Computed values

When an O atom (bonded to 2 In and 1 Ga; to 3 In and 1 Ga without the defect; 3.02 Å from the defect) at an O vacancy holding one H (charge -1; as H on metal; the missing O was bonded to 4 In; nearest metals In at 1.9 Å, In at 2.1 Å, In at 2.4 Å, In at 2.9 Å and Ga at 3.5 Å) in amorphous In-Ga-Zn oxide (In:Ga:Zn = 3:2:1) is calculated with r²SCAN (remark: such values missed their lab check; a learned potential made the glass; it may ionize in a larger cell; metals trap two of the electrons, and in HSE06 such forms are almost never as stable as charge +1), the oxygen-17 quadrupolar coupling C_Q is 2.70 MHz and the electric field gradient asymmetry parameter is 0.70.